Compound	Space group	Case	Theory	Remark	Adsorption energy of CO in the random phase approximation [eV]
tetragonal In2TeSe4	I4/m	(100) facet, sites: 1	the study of adsorption in the RPA (on RPBE's orbitals and r2SCAN+rVV10's structures)	-	-0.16
Sc2Rh6P	Fm-3m	(111) surface	RPA, on RPBE's structures	-	-2.05
HfNbSb	I4/mmm	(001) surface	RPA, on RPBE's structures	-	-0.87
TiTaMo	C2/m	(20-1) surface	RPA, on RPBE's structures	-	-2.21
tetragonal Mg2Zr2Ag	I4/mmm	(001) facet	RPA, on RPBE's structures	-	-1.19
Ti8ON3	Cmmm	(100) surface, sites: 2	RPA, on RPBE's structures	-	-2.22
orthorhombic BaPd2Ge	Pmmn	(001) facet	RPA, on RPBE's structures	-	-0.61
Ti2ZnGa3	Cmmm	(131) surface	RPA, on RPBE's structures	-	-1.33
orthorhombic Zr3GaC	Cmcm	(001) facet	RPA, on RPBE's structures	-	-2.51
hexagonal Pd2Au3In3	P-62m	(0001) facet, sites: 1	RPA, on RPBE's structures	relaxed again to a volume 9% larger than its try's	-0.84
AgAu5Si	P4/mmm	(001) surface	RPA, on RPBE's structures	-	0.21
tetragonal ScIr2In	P4/mmm	(111) facet	RPA, on RPBE's structures	-	-1.75